LuSi in Cmcm, stoichiometric crystal | r²SCAN + transition-state theory with r²SCAN vibrations (remark: this method missed its lab check on diffusion in compounds; a lower path may exist) | activation energy for net-transport (non-tracer) diffusion of Lu along the c axis at 300 °C: 4.40 eV | log₁₀ of the c-axis Lu diffusivity for net mass transport (not the tracer diffusivity) in cm²/s at 100 °C: -60.0 | log₁₀ of the c-axis Lu diffusivity for net mass transport (not the tracer diffusivity) in cm²/s at 300 °C: -39.3 | log₁₀ of the c-axis Lu diffusivity for net mass transport (not the tracer diffusivity) in cm²/s at 400 °C: -33.6 | D0 of Lu for net transport (not tracer), ∥ c: 0.2 cm²/s | c-axis diffusion activation volume of Lu for net transport, not tracer diffusion: 1.25 atomic volumes